Within LC-ωPBE-D3(BJ)/SMD//B3LYP-D4, the aqueous cleavage of the Zn-O bond of Zn(OH)(H2O)2-OZn(OH)(H2O)2 (a cluster model of an oxide of In, Ga, Zn or Sn, such as IGZO or ITO) by HO2⁻ (keeping its O-O bond) (3 further explicit waters, etchant at 1 mol/L, a path on which the metal first binds the new group) (remark: this method missed its lab check; the metal has fewer neighbors than in many solids, so may react far more easily than its film; the metal may hold too few waters; ωB97M-V's barriers on metals are below measured ones; forms with a further bridge, which can be much lower, were left out) is found to have a ΔG‡ at 25 °C (maximum rise in G from the reactants or any prior minimum) of 30.6 kJ mol⁻¹ and a log₁₀(k_TST/s⁻¹) per bond (25 °C, [etchant] = 1 M) of 7.4. water-induced Si–O bond rupture facilitated by aqueous NH3 in the organosilicate low-k model compound Si(CH3)(OH)2-OSi(OH)3 (3 additional explicit water molecules, 1 M etchant, associative mechanism) was studied in ωB97M-V/SMD//B3LYP-D4 (remark: this method missed its lab check), where its ΔG‡ at 25 °C (maximum rise in G from the reactants or any prior minimum) equals 71.8 kJ mol⁻¹, its log₁₀(k_TST/s⁻¹) per bond (25 °C, [etchant] = 1 M) equals 0.2 and its log10 of the bimolecular Eyring rate constant per bond (L mol⁻¹ s⁻¹, 25 °C, dilute limit) equals 0.2. HF-assisted peracetic acid oxidation of the Si–H bond in Si(SiH3)2F-H in water (Si cluster model) (3 extra explicit H2O, preassociated etchant at 1 mol/L, multistep oxidation) was studied in ωB97M-V/SMD//B3LYP-D4 (remark: this method missed its lab check), where its ΔG‡ at 25 °C (maximum rise in G from the reactants or any prior minimum) equals 99.1 kJ mol⁻¹ and its log10(k_Eyring/s⁻¹) per bond at 25 °C with 1 mol/L pre-associated etchant equals -4.6. aqueous-phase scission of the silicon–germanium bond in Si(OH)3-GeH3 (a molecular model for SiGe) by the NH2O⁻ ion (3 additional explicit water molecules, 1 M etchant, associative mechanism) was studied in LC-ωPBE-D3(BJ)/SMD//B3LYP-D4 (remark: this method missed its lab check; ωB97M-V's barriers for Ge and SiGe are far above those from measured etch rates), where its ΔG‡ at 25 °C (maximum rise in G from the reactants or any prior minimum) equals 45.8 kJ mol⁻¹ and its log₁₀(k_TST/s⁻¹) per bond (25 °C, [etchant] = 1 M) equals 4.8. Within ωB97M-V/C-PCM//B3LYP-D4, the aqueous cleavage of the Si-O bond of Si(OH)-O at a corner of the cage Si4O6, whose other corners bear H (a cluster model of SiO2) by H3PO4 (3 further explicit waters, etchant at 1 mol/L, associative path) (remark: this method missed its lab check) is found to have a ΔG‡ at 25 °C (maximum rise in G from the reactants or any prior minimum) of 60.0 kJ mol⁻¹ and a log₁₀(k_TST/s⁻¹) per bond (25 °C, [etchant] = 1 M) of 2.3. Within LC-ωPBE-D3(BJ)/SMD//B3LYP-D4, aqueous Si-N scission with H3PO4 as the etching species (SiF3-NHCH3 cluster for SiCN) (3 additional explicit water molecules, 1 M etchant, associative mechanism) (remark: this method missed its lab check; ωB97M-V's Si-N barriers are far below those from measured etch rates) is found to have a ΔG‡ at 25 °C (maximum rise in G from the reactants or any prior minimum) of 68.7 kJ mol⁻¹ and a log₁₀(k_TST/s⁻¹) per bond (25 °C, [etchant] = 1 M) of 0.8. the aqueous-phase attack of the OH⁻ ion that cleaves the Si–N bond of SiF3-NHSiH3 (a cluster representing silicon nitride) (no added explicit water, 1 mol L⁻¹ etchant, associative reaction path) was studied in ωB97M-V/SMD//B3LYP-D4 (remark: this method missed its lab check; with so few waters the barrier may be far off; ωB97M-V's Si-N barriers are far below those from measured etch rates), where its ΔG‡ at 25 °C (maximum rise in G from the reactants or any prior minimum) equals 117.7 kJ mol⁻¹ and its log₁₀(k_TST/s⁻¹) per bond (25 °C, [etchant] = 1 M) equals -7.8. Within ωB97M-V/SMD//B3LYP-D4, the aqueous reaction of water with the AlAs model cluster Al(OH)2(H2O)-AsH2 that breaks the Al–As bond (hydrolysis in pure water, 3 additional explicit water molecules) (remark: this method missed its lab check; the metal has fewer neighbors than in many solids, so may react far more easily than its film; the metal may hold too few waters; ωB97M-V's barriers on metals are below measured ones) is found to have a ΔG‡ at 25 °C (maximum rise in G from the reactants or any prior minimum) of 36.7 kJ mol⁻¹ and a base-10 logarithm of the per-bond Eyring rate (s⁻¹) in neat water at 25 °C of 6.4.